Calculated properties

1. FeP (space group I4$_1$md, tetragonal): TASK net spin moment 0.75 μ_B/atom
2. BaMgZrSe4 (space group P4/nbm): DFT-PBEsol calculated minimum direct energy gap 2.236 eV
3. Hg$_4$STe$_3$ (space group Cm, monoclinic): DFT-PBEsol shear modulus (VRH average) 13.85 GPa, Hill-averaged Young's modulus 37.67 GPa, Poisson's ratio ν$_H$ in the Hill approximation 0.360, longitudinal wave velocity of the polycrystalline aggregate 2.830 km s⁻¹, transverse sound velocity v$_t$ of the polycrystalline aggregate 1.325 km s⁻¹, θ$_D$^el 139.8 K
4. Pd$_2$LiH (space group Fd-3m, cubic): DFT-PBEsol average volume per atom 14.9 Å³ per atom